Calculated properties

formula, symmetry, case, functional, result
FeRh₂In, P4/mmm, [100] axis strained uniaxially by -3%, r²SCAN, min. optical phonon freq. at Γ (imag. as negative) 133.1 cm-1
Ag₂CuSbTe₄, I4̄2m, -, r²SCAN, min. optical phonon freq. at Γ (imag. as negative) 36.93 cm-1; Tr(κL)/3 at room temperature 1.568 W m-1 K-1; in-plane (⊥ c) lattice thermal conductivity at room temperature 1.653 W m-1 K-1; lattice thermal conductivity parallel to c (300 K) 1.397 W m-1 K-1; mean κ_lat of the monoisotopic crystal at room temperature 1.575 W m-1 K-1